First-principles data

Compound & Space group & System & Functional & Remark & Result \\
\hline
clean Mo(110) & - & surface Mo atom (bonded to 10 Mo, and to N of the adsorbate; 0.2 Å above the adsorbate-free surface's top heavy atom; one of 3 alike) beside intact adsorbed Zr(NMe2)4, adsorbed at a surface density of 0.89 × 10¹⁴ per cm² & r2SCAN ΔSCF on r2SCAN+rVV10 geometries & its lab check passed, but had no case like this & Mo 3d5/2 XPS peak position on a Fermi-referenced binding-energy scale calibrated with one measured line 227.82 eV; Mo 3d5/2 BE shift from the substrate signal -0.08 eV; Mo 3d5/2 core-level shift excluding final-state screening, relative to the same line of the substrate 0.03 eV; ΔBE_final(Mo 3d5/2) vs. substrate peak -0.11 eV \\
tantalum silicide (TaSi$_2$) & P6$_2$22, hexagonal & free-standing [2-1-10] NW (diameter 0.48 nm), Ta$_2$Si$_4$ per period, 6 atoms in total & DFT-r2SCAN & partly reconstructed from the ideal cut & average change in bond distances from the unrelaxed bulk cut to the optimized geometry -2.4 %; max. NW cross-sectional width (nucleus to nucleus) 3.2 angstrom \\
InGaZnO$_4$ in the amorphous phase & - & O atom (of a hydroxyl; neighbours In at 2.15 Å (which has 6 O), In at 2.25 Å (6 O), In at 2.51 Å (6 O); H at 0.991 Å; 0.99 Å from the defect) at interstitial H (charge +1; as a hydroxyl; nearest metals In at 2.5 Å, In at 2.7 Å, Ga at 2.7 Å, Ga at 2.9 Å and In at 3.1 Å) & DFT-r2SCAN & such values missed their lab check; a learned potential made the glass & ¹⁷O quadrupole coupling constant (C_Q) -4.72 MHz; quadrupolar asymmetry parameter η$_Q$ 0.56 \\
a free-standing (001) film of 6 cation layers cut from tetragonal (P42/nmc) Hf0.5Zr0.5O2 & - & indexed on a 3.6 × 3.6 × 5.2 Å cell, Hf and Zr in alternate planes, with 2 H2O taken up on each face per 26 Å² cell & one-shot HSE06 on r2SCAN+rVV10 orbitals and geometries & not checked against measurements; it may have no barrier to the lower form; only metastable & formation energy relative to monoclinic P21/c bulk and gas-phase H$_2$O at 0 K 108.8 meV per cation \\